Computed values

[BEEF-vdW] tetragonal Cs4RuO4 (I4/m), O-site S, 1-in-16 replacement (remark: not the ground state): M_tot per cell = 8 μB, largest local spin magnetic moment μ_spin = 1.307 μB
[rev-vdW-DF2] rhombohedral CoNi2Al4 (R-3m): mean density of states in a window of roughly ±0.2 eV centred on EF = 0.277 states/eV per atom
[DFT-PBEsol] AgZnGaS3 (Cm): average volume per atom = 20.4 Å3/atom
[DFT (LDA)] (110)-oriented cubic MgScRhZn surface (F-43m), slab thickness = 4.5 Å: workfunction = 2.78 eV
[DFT-PBEsol] orthorhombic CaMn2NAs (Cmcm), neutral Mn-on-As antisite, 30-atom host supercell (remark: doubtful: the moment doesn't fit the electron count, so bands are partly filled on this k-mesh): M_tot per cell = 1.673 μB, largest local spin magnetic moment μ_spin = 1.848 μB
[r2SCAN+SOC] (001)-oriented orthorhombic Ba3CaMg surface (Cmcm), slab thickness = 12.5 Å: mean density of states in a window of roughly ±0.2 eV centred on EF = 1.514 states/eV per atom
[DFT-PBEsol] rhombohedral La2CoNiO6 (R-3): net magnetization = 0.21 μB/atom
[r2SCAN+rVV10] TiVCl6 (C2/m): theoretical largest gap near EF = 0.541 eV, theoretical highest occupied to lowest unoccupied eigenvalue gap = 0.541 eV
[DFT-r2SCAN] (10-10)-oriented hexagonal Sc6FeSe2 surface (P-62m), slab thickness = 19.0 Å: workfunction = 3.13 eV
[MACE-MPA-0 (machine-learned potential)] monoclinic NiB (C2/c), B-site Cl, 1-in-16 replacement: substitution energy = 4.81 eV
[DFT-r2SCAN] rhombohedral Sc8Al3InSe4 (R-3m): average volume per atom = 21.5 Å3/atom
[BEEF-vdW] AlP3, (10-11) film, about 10 Å thick, with In for the outermost Al: CBM depth below vacuum = 4.11 eV
[PET-OMAD-S (machine-learned potential)] IrPt2 (P-3m1), (10-10) surface, 7.2 Å film: E_surf = 2.13 J m⁻²
[DFT (LDA)] Ti2NbGe2 (P4/mbm), (100) surface, 6.8 Å film: mean density of states in a window of roughly ±0.2 eV centred on EF = 1.105 states/eV per atom
[DFT-HSE06] (100)-oriented tetragonal SrHN surface (I4mm), slab thickness = 9.4 Å: IP = 2.42 eV
[GFN1-xTB (tight binding)] trigonal Mo3SnS6Se2 (P3m1), S-site N (site 2 of 6), 1-in-18 replacement: mean density of states in a window of roughly ±0.4 eV centred on EF = 0.215 states/eV per atom
[WC] tetragonal Bi2O2Se (I4/mmm), Bi-site Ru, with 10% ruthenium: M_tot per cell = 1 μB, largest local spin magnetic moment μ_spin = 0.732 μB
[DFT-PBEsol] Y5C (R-3m), N substituting for C, 1 in 4: substitution energy = -2.80 eV
[HISS] tetragonal PtNiCu2 (I4/mmm) (remark: doubtful: the cells may be in different spin or electronic states, so their differences needn't come from the stated change): mean density of states in a window of roughly ±0.4 eV centred on EF = 0.434 states/eV per atom
[r2SCAN+rVV10+SOC] orthorhombic TiMo5IrAg (Pmm2), Ag-site Au, 1-in-4 replacement: substitution energy = -1.14 eV
[HISS+SOC] Zr2Pd2AlSb (I-42d), (110) surface, 11.0 Å film (remark: doubtful: the gap is so narrow that the bands may be crossed or inverted): theoretical Eg (direct) = 0.220 eV
[MACE-MPA-0 (machine-learned potential)] MgPt5Al2 (I4/mmm): lowest optical phonon frequency at Γ (imaginary shown as negative) = 65.91 cm⁻¹
[r2SCAN+rVV10] kesterite-type Cu2ZnGeTe4, Zn-site Sc, 1-in-4 replacement (remark: doubtful: it includes the strain energy of another functional's geometry): substitution energy = -0.94 eV
[HSE03] (010)-oriented orthorhombic Pd5NiGeSi2 surface (Amm2), slab thickness = 16.9 Å (remark: doubtful: it includes the strain energy of another functional's geometry): E_surf = 1.44 J m⁻²
[DFT-r2SCAN] rutile GeO2 (P42/mnm), Au substituting for Ge, 1 in 8: unit-cell edge length a = 4.501 Å, c = 2.889 Å, average distance from the impurity site to the 6 nearest atoms = 2.023 Å, relative change in volume per atom = 4.827 %
[DFT-HSE06] tetragonal CaZnIn5 (P4/mmm), Ca-site Na, 1-in-4 replacement: mean density of states in a window of roughly ±0.4 eV centred on EF = 0.388 states/eV per atom
[AM05] (0001)-oriented hexagonal MoGe2 surface (P6222), slab thickness = 9.0 Å: workfunction = 4.15 eV
[DFT-PBEsol] zinc-blende CdTe (F-43m), Ru substituting for Cd, 1 in 16: M_tot per cell = 1.978 μB, largest local spin magnetic moment μ_spin = 1.080 μB
[N12] (10-10)-oriented hexagonal TiPo surface (P63/mmc), slab thickness = 9.7 Å (remark: doubtful: it includes the strain energy of another functional's geometry): E_surf = 0.54 J m⁻²
[DFT-HSE06] (10-10)-oriented hexagonal RhZn2Al6 surface (P-62m), slab thickness = 18.4 Å: mean density of states in a window of roughly ±0.2 eV centred on EF = 0.286 states/eV per atom
[DFT-r2SCAN] (110)-oriented orthorhombic BaZn2 surface (Imma), slab thickness = 4.2 Å: workfunction = 2.30 eV
[DFT-HSE06] (110)-oriented tetragonal ScZr3Cu4 surface (P4/mmm), slab thickness = 11.3 Å: workfunction = 3.60 eV